Simulation summary

Q: What does r²SCAN give for SnPtO4 (P2/m) (non-spin-polarized)?
A: The compression modulus is 214 GPa.

Task: estimate the r2SCAN+U result for FeSmSrO4 (Aem2).
Answer: mean atomic volume 13.2 Å^3/atom

Task: estimate the r²SCAN result for WSn4O11 (P-1) (temperature: 300).
Answer: r2SCAN-BTE phonon thermal conductivity at 300 K, maximised over all directions 17.31 W m⁻¹ K⁻¹, average LTC at 300 K excluding isotope scattering, from r2SCAN Boltzmann transport calculations 14.15 W m⁻¹ K⁻¹, τ_4ph⁻¹/τ_tot⁻¹ for heat-carrying modes (r2SCAN-BTE, T = 300 K) 2.7 %, cutoff MFP giving half of the total lattice thermal conductivity at 300 K by the BTE with the r2SCAN meta-GGA 91.3 nm, κ_L along a at 300 K (BTE, r2SCAN) 9.42 W m⁻¹ K⁻¹ and b-axis lattice thermal conductivity at 300 K from the Boltzmann transport equation with r2SCAN 15.32 W m⁻¹ K⁻¹

Task: estimate the r2SCANh result for Ti5O9 (P-1).
Answer: theoretical band gap E_g 0.93 eV